Simulation summary

Crystal & Symmetry & System & Functional & Specific surface energy [J m-2] \\
\hline
antiperovskite Mn3AgN & Pm-3m & (110) surface, ending in half a plane of MnAgN over 2 Mn & r2SCAN & 1.76 \\
triclinic C$_{30}$H$_{28}$Co$_2$N$_6$O$_{10}$ & P$\bar{1}$ & (001) surface plane, outermost layer N, subsurface 2 H & r2SCAN+rVV10 & 0.27 \\
NiAs-type manganese bismuthide & - & (0001) surface plane, outermost layer a half-occupied layer of Mn, subsurface Bi & r2SCAN & 0.83 \\
trigonal AlFe$_2$ & P$\bar{3}$m1 & (01$\bar{1}$1) surface plane, outermost layer Fe, subsurface Al & r2SCAN & 2.08 \\
orthorhombic ZnCd$_2$Se$_2$S & Cmc2$_1$ & (310) surface plane, outermost layer CdSe, subsurface CdZnSeS & r2SCAN+rVV10 & 0.49 \\
hexagonal Al$_3$NiY$_{10}$ & P6$_3$/mmc & (10$\bar{1}$0) surface plane, outermost layer a half-occupied layer of Y, subsurface Y & r2SCAN & 1.12 \\
orthorhombic SnSrBa & Pnma & (101) surface plane, outermost layer BaSn, subsurface Ba & r2SCAN & 0.57 \\
tetragonal CuYOTe & P4/nmm & (102) surface plane, outermost layer CuO, subsurface Te & r2SCAN & 0.53 \\
tetragonal dicalcium manganate & I4/mmm & (110) surface plane, outermost layer a half-occupied layer of O, subsurface Ca$_2$MnO$_2$ & r2SCAN+U & 1.19 \\
tetragonal Pd$_5$Ni & P4/mmm & (103) surface plane, outermost layer Pd5Ni, subsurface Pd5Ni & r2SCAN & 1.56 \\
monoclinic ZrCu$_2$Te$_3$ & C2/m & (100) surface plane, outermost layer Cu, subsurface Te & r2SCAN+rVV10 & 0.41 \\
monoclinic MnMgBaF$_7$ & P2$_1$/c & (12$\bar{1}$) surface plane, outermost layer a half-occupied layer of F, subsurface a half-occupied layer of F and F & r2SCAN+U & 0.52 \\
marcasite FeTe2 & Pnnm & (100) surface, ending in Te over Fe & r2SCAN & 1.19 \\
monoclinic InCa$_4$Ge$_4$ & C2/c & (001) surface plane, outermost layer a half-occupied layer of In, subsurface Ca & r2SCAN & 0.87 \\
tetragonal BeZn$_3$S$_4$ & I$\bar{4}$2m & (001) surface plane, outermost layer a half-occupied layer of Zn, subsurface 2 S & r2SCAN & 0.90 \\
Sr3HfTi2O9 & P-3m1 & (10-12) surface, ending in half a plane of O over Sr3HfTi2O3 & r2SCAN & 1.30 \\
CaMnF5 & C2/c & (10-2) surface, ending in F over CaMnF3 & r2SCAN+U & 0.43 \\
NdP & Fm-3m & (100) surface, ending in NdP over NdP & r2SCAN & 0.74 \\
ZnB3O4(OH)3 & P21/c & (011) surface, ending in H (out of ZnH) over half a plane of H, O, Zn (out of ZnH) and BO2H & r2SCAN & 0.65 \\
Sc6FeSb2 & P-62m & (10-10) surface, ending in Sc over Sb & r2SCAN & 1.06 \\
triclinic Ag$_2$VO$_6$As & P$\bar{1}$ & (001) surface plane, outermost layer a half-occupied layer of O, subsurface Ag & r2SCAN & 0.46 \\
t-lanthanum orthovanadate & - & (110) surface plane, outermost layer 2 O, subsurface LaV & r2SCAN & 0.76 \\
trigonal Mg$_2$CaSb$_2$ & P$\bar{3}$m1 & (10$\bar{1}$2) surface plane, outermost layer a half-occupied layer of Ca, subsurface Mg & r2SCAN+rVV10 & 0.74 \\
tetragonal W$_3$P & I$\bar{4}$2m & (101) surface plane, outermost layer a half-occupied layer of P, subsurface W & r2SCAN & 2.49 \\